DFT results

r²SCAN predicts that FeIr2Nb [P4/mmm] has a states at Fermi level with spin-orbit coupling of 0.45 per eV per atom and a cohesive energy with spin-orbit coupling of 6.39 eV/atom.